Calculated properties

At the r²SCAN level, a Ga atom (neighbours O at 1.80, 1.81 and 1.90 Å; nearest metal Ga at 3.03 Å; 1.95 Å from the defect) with the most spin in its sphere at an O vacancy (charge +1; the missing O was bonded to 2 In and 1 Ga; nearest metals Ga at 2.0 Å, In at 2.3 Å, In at 2.4 Å, Ga at 2.9 Å and In at 3.5 Å) in amorphous ternary oxide containing indium and gallium in a mole ratio of 3 to 1 (remark: not checked against measurements; a learned potential made the glass; it may ionize in a larger cell; this method's Ga and In couplings were 30 to 70% too small in two measured radicals; the isotropic part lacks core polarization; this form is never the stable one in HSE06) shows a ⁶⁹Ga isotropic hyperfine coupling constant of 1136 MHz, a ⁶⁹Ga principal HFCC (smallest in magnitude) of 1097 MHz, a ⁶⁹Ga HFC tensor principal value of intermediate magnitude of 1099 MHz and a principal ⁶⁹Ga hyperfine coupling constant of largest magnitude of 1213 MHz.

According to r²SCAN+rVV10, zinc blende Al0.67Sc0.33N with Mg on 2.08% of the cation sites and O on 2.08% of the anion sites (stress-free, one quasi-random Al31Sc16MgN47O cell) has an ECN(N) of 3.8, a mean interatomic distance from N to its bonded neighbors of 1.950 Å, an ECN(O) of 3.7 and a mean interatomic distance from O to its bonded neighbors of 1.994 Å.

According to r²SCAN+rVV10 with HSE06 band edges, a silicon interstitial in alpha-molybdenum ditelluride (remark: a lower state may be missing; a charge may not be stable) has a highest stable charge state of 1 e and a lowest thermodynamically stable charge state of 0.00 e.

According to r²SCAN+rVV10//rev-vdW-DF2, CH2CO* dissociation into CH2* and CO* on Ni(111) (remark: not checked against measurements) has a reaction energy for separately adsorbed reactants and products of -0.68 eV.

At the harmonic transition-state theory on RPBE//rev-vdW-DF2 level, the loss of CH3* from Al(CH3)* to leave Al* on the Co(0001) facet shows a log10 of the forward rate coefficient in s⁻¹ at 200 °C of -5.3, a log10 of the forward rate coefficient in s⁻¹ at 300 °C of -2.4, a log10 of the forward rate coefficient in s⁻¹ at 400 °C of -0.3 and a lg(k_rev/s⁻¹) at 300 °C, site-normalised, unit coverages of 8.2.

According to scalar-relativistic r²SCAN, the isolated neutral Rh–Xe diatomic system (head-on impact, CM-frame energies, lowest electronic state obtained) (remark: not checked against measurements) has a distance of closest approach at 1 eV of 2.147 Å, a distance of closest approach at 3 eV of 1.985 Å, a distance of closest approach at 10 eV of 1.756 Å, a distance of closest approach at 30 eV of 1.507 Å, a distance of closest approach at 100 eV of 1.230 Å and a distance of closest approach at 300 eV of 0.981 Å.

At the ωB97M-V/SMD//B3LYP-D4 level, the aqueous cleavage of the Ge-O bond of GeH(GeH3)2-OH (a cluster model of germanium) by HF2⁻ (3 further explicit waters, etchant at 1 mol/L, an alternative to the lowest path found, associative path) (remark: this method missed its lab check; rough, as a constrained structure stands in for a saddle) shows a free energy of activation ΔG_act (25 °C, max. rise from reactants or any prior minimum) of 52.8 kJ/mol.

According to PBE0-D3(BJ), gaseous S(NEt2)2 has a magnitude of the dipole moment of 1.81 D, a highest occupied molecular orbital (HOMO) energy of -6.28 eV, a theoretical HOMO-LUMO energy gap of 6.06 eV, a ZPE correction to the electronic energy of 734.2 kJ/mol, an absolute entropy at 298 K (standard state) of 506 J/(mol K) and a strongest infrared absorption peak, harmonic wavenumber of 3132 cm^-1.

At the B2GP-PLYP-D3(BJ)//ωB97X-D3(BJ) level, the gas-phase dissociative electron attachment e⁻ + GeCpCl3 → GeCl3⁻ + Cp (remark: not checked against measurements) shows a 0 K thermochemical limit for the reaction of -1.11 eV.

According to r²SCAN+rVV10, the removal of one surface atom as AlCl3(g) on α-Al2O3(0001) following HCl adsorption on the bare surface to θ = 15.3 nm⁻² (1.37 nm² surface cell) (remark: not checked against measurements; a rebuilt layer, which a real surface needn't reach; an upper bound) has a removal energy at the easiest site found, with any ligands taken from the surface of 1.12 eV.

At the RPBE on r²SCAN geometries level, Ir_Ta substitutional defect in amorphous Ta2N (arithmetic mean over sites) (remark: not checked against measurements; a learned potential made the glass) shows a substitutional formation energy referenced to bulk Ir and bulk Ta of 1.27 eV.

At the LAK + Landauer transport level, an C guest atom in an interstitial hole of the asymmetric 64° (8 -9 1 12)/(3 2 -5 -18) grain boundary of A3 (hcp) Ru (site at rank 89 of 106 in descending stability according to a machine-learned interatomic potential, solute atoms per area 0.8 nm⁻²) (remark: the same calculation in r2SCAN missed its lab check on pure metals' clean boundaries) shows a change in specific resistance relative to the clean grain boundary of 0.061 fΩ m², a resistance–area product (RA) of 0.759 fΩ m², an average reflection probability R for electrons incident from the (8 -9 1 12) grain of 55.9 %, an average reflection probability R for electrons incident from the (3 2 -5 -18) grain of 57.7 % and a Landauer conductance per unit area of 0.7482 ×10¹⁵ S/m².